First-principles data

AlCTa2 [P6_3/mmc], fluorine trapped by the tantalum vacancy, F next to 3 Al and 1 Ta; r2SCAN+rVV10 on rescaled r2SCAN geometries (remark: not checked against measurements); binding energy of interstitial F to the vacancy (positive if they attract, without zero-point energy): 0.89 eV; binding energy of interstitial F to the vacancy (positive if they attract, with zero-point energy from r2SCAN): 0.88 eV
Si2W [I4/mmm], fluorine trapped by the silicon vacancy, F next to 1 W and 4 Si; PBEsol on rescaled r2SCAN geometries (remark: not checked against measurements); binding energy of interstitial F to the vacancy (positive if they attract, without zero-point energy): 4.30 eV; binding energy of interstitial F to the vacancy (positive if they attract, with zero-point energy from r2SCAN): 4.33 eV
NiSi2 [Fm-3m], fluorine trapped by the silicon vacancy, F next to 1 Si and 1 Ni; DFT (r2SCAN) (remark: not checked against measurements); binding energy of interstitial F to the vacancy (positive if they attract, without zero-point energy): 1.20 eV; binding energy of interstitial F to the vacancy (positive if they attract, with zero-point energy): 1.18 eV
Al2Pt [Fm-3m], fluorine trapped by the aluminum vacancy, F next to 2 Al, one Pt atom moved from its own site to a site of Al; PBEsol on rescaled r2SCAN geometries (remark: not checked against measurements; the lowest interstitial has a host atom off its site, which may take a high barrier to reach; in the undisturbed crystal it would dissolve less, bind to vacancies more strongly and perhaps move faster); binding energy of interstitial F to the vacancy (positive if they attract, without zero-point energy): 0.44 eV; binding energy of interstitial F to the vacancy (positive if they attract, with zero-point energy from r2SCAN): 0.44 eV